Li4AgF5 (I4/mmm) was studied in SevenNet-l3i5 (machine-learned potential) (remark: without LO-TO splitting), where its highest optical phonon frequency at Γ equals 531 cm-1.
Within PBEsol, Li2TaNbO6 (R3) ((11-20) in-plane biaxial strain of +1.5%) is found to have a calculated Eg of 3.37 eV.